Simulation summary

Interstitial Cr in orthorhombic Sb2Se3 (Pnma) was studied in hybrid DFT (HSE06) (remark: a lower state may be missing; less sure for a partly filled d or f shell; this method missed its lab check), where its transition level above valence band (+3/+2) equals 0.64 eV, its transition level below conduction band (+3/+2) equals 0.81 eV, its transition level above valence band (+2/0) equals 1.17 eV, its transition level below conduction band (+2/0) equals 0.27 eV, its transition level above valence band (0/-1) equals 1.25 eV and its transition level below conduction band (0/-1) equals 0.20 eV.

Na_Ti substitutional defect in amorphous Ti35Al15N50 (averaged over the different sites) was studied in DFT (r2SCAN) (remark: not checked against measurements; a learned potential made the glass; only 1 site gave a value; sites were chosen for an easy hop of the host's atom), where its barrier to hop into a neighbouring Ti vacancy equals 0.21 eV.